Simulation summary

With r²SCAN, we obtain for monoclinic ZnAu2La8 [No. 12] an absorption cross section per unit volume of a small sphere in water from 400 to 700 nm of 17 μm²/μm³ and an absorption cross section per unit volume of a small sphere in water from 700 to 1350 nm of 4.0 μm²/μm³.